BaSr2Zn3O6 (space group C2)
functional: DFT (PBEsol)
enthalpy of formation: -2.1 eV/atom